Simulation summary

Within GGA-PBEsol, SbInSe2 (R-3m) is found to have an elastic stiffness constant C$_{44}$ of 40.98 GPa, a Voigt-Reuss-Hill Poisson ratio ν$_{VRH}$ of 0.291, a speed of sound (longitudinal, polycrystalline) of 3.482 km/s, a S-wave velocity of the polycrystalline material of 1.890 km/s and a θ$_{D}$ from the mean sound velocity of 211.6 K.

Pt$_{2}$CuLi (#225) was studied in BEEF-vdW, where its elastic stiffness constant C$_{44}$ equals 79.83 GPa and its Voigt-Reuss-Hill Poisson ratio ν$_{VRH}$ equals 0.395.